Calculated properties

gaseous Hf(tBu)(OMe)3, name: (tert-butyl)trimethoxohafnium
functional: binary-encounter-Bethe (BEB) theory on Hartree-Fock orbitals with an ωB97M-V threshold
remark: not checked against measurements; Hartree-Fock's electronic state may differ from DFT's
total ionization cross section at an incident electron energy of 50 eV: 25.5 Å²
total ionization cross section at an incident electron energy of 70 eV: 27.6 Å²
total ionization cross section at an incident electron energy of 100 eV: 27.3 Å²
total ionization cross section at an incident electron energy of 200 eV: 22.1 Å²
total ionization cross section at an incident electron energy of 500 eV: 13.2 Å²
total ionization cross section at an incident electron energy of 1000 eV: 8.07 Å²

monoclinic HfO2 (P21/c), W on Hf's site next to a vacancy of O, in its lowest form at each charge
functional: DFT-r2SCAN
remark: its two charges lie on unlike sites or axes; not checked against measurements
(-1/0) defect level above the top of the valence band: 3.85 eV
d(ET − EV)/dp, 0/-1 level: 29 meV/GPa
pressure coefficient of the (0/-1) transition level relative to the conduction band, as depth below the CBM: -24 meV/GPa

free-standing (011) slab of polar orthorhombic (Pca21) ZrO2 with 8 cation layers, polar axis [001], HCl-covered surfaces (3 HCl/38 Å² each)
functional: r2SCAN+rVV10
remark: not checked against measurements; it may have no barrier to the lower form; only metastable
CN_eff (cation layer 7 from the polarization's positive face): 6.9
CN_eff (cation layer 8 from the polarization's positive face): 6.3

an isolated pair of neutral Co and Mo atoms, lowest electronic state found
functional: scalar-relativistic r2SCAN
highest occupied one-electron energy level at an internuclear separation of 2 Å: -3.73 eV